Calculations on FeAu3O6 in C2/m with r2SCAN+U yield a highest spin moment in any atom-centred sphere of 3.95 Bohr magnetons.
With HSE06, we obtain for AcSeCl in Pnma a calculated E_g (direct) of 2.50 eV, a calculated band gap with SOC of 2.38 eV and a calculated lowest direct bandgap including spin-orbit interaction of 2.38 eV.
With r²SCAN, we obtain for the 57Fe Mössbauer parameters of HfZrFe2Ir2Al2 in P-4m2 a Fe IS vs. α-Fe of 0.34 mm/s, a Mössbauer quadrupole splitting of iron of 0.04 mm/s, an EFG V_zz (Fe) of 0.23 ×10²¹ V/m² and a (V_xx − V_yy)/V_zz at the Fe site of 0.98.
With r²SCAN, we obtain for CrRh8Pt2 in C2/m a resistivity × MFP, worst axis of 7.47 ×10⁻¹⁶ Ω m² and a charge-current spin polarization P_j of 41 %.
Calculations on ZrIr2Zn in P4/mmm with r²SCAN yield an EFG V_zz (Zr) of -3.17 ×10²¹ V/m², a (V_xx − V_yy)/V_zz at the Zr site of 0.00, a magnitude of e²qQ/h at the Zr site of 13.5 MHz, a highest-frequency Zr NQR line of 4.05 MHz, an EFG V_zz (Zn) of -0.20 ×10²¹ V/m² and a (V_xx − V_yy)/V_zz at the Zn site of 0.00.
Calculations on YPd2Bi in Fm-3m with r²SCAN yield a DOS(E_F) of 0.27 per eV per atom.
With r2SCAN+U+rVV10, we obtain for K4Mn3SnCl12 in Im-3m a highest spin moment in any atom-centred sphere of 4.40 Bohr magnetons.
Calculations on Ba8Pd2PtAu in P2/m with r²SCAN (remark: metallic, and in good metals electrons carry most of the heat) yield a Pugh's ratio B/G of 2.42, a longitudinal elastic wave velocity (v_l) of 2.47 km/s, a transverse wave speed c_T of 1.27 km/s, an average sound speed v_avg of 1.42 km/s, a θ_D of 119 K and a theoretical minimum κ_L of 0.22 W/(m K).